DFT results

formula	space group	functional	calculated smallest direct gap [eV]
Zn3PbSeTe3	Pmm2	r2SCAN meta-GGA	1.801